monoclinic Ge2Nb2O7 in C2/m, monoclinic; HSE06+BSE; binding energy E_b of the lowest-energy direct exciton 0.471 eV; BSE refractive index at 589 nm 2.591
NbMo in Imm2; AM05; DOS near E_F (about ±0.2 eV) 0.633 states/eV per atom
monoclinic CoTi2Sb in P21/m, monoclinic; DFT-PBEsol; incompressibility 131 GPa
monoclinic C9H4ClN3S2 in P21/c, monoclinic; rVV10; volume per atom 12.6 Å3/atom
rhombohedral ZnMg4Se5 in R-3m, rhombohedral; DFT-r2SCAN; E_f -1.27 eV/atom
orthorhombic Ga3InPSb3 in Amm2, orthorhombic; rSCAN (remark: doubtful); extinction coefficient k at 589 nm 1.166
orthorhombic TaNb11 in Cmmm, orthorhombic, at 9 GPa; DFT-HSE06; volume per atom 17.1 Å3/atom
monoclinic C4H6Se4 in P21/c, monoclinic, on the lattice of C4H6S4; HSE06+D3(BJ); calculated smallest direct gap 1.194 eV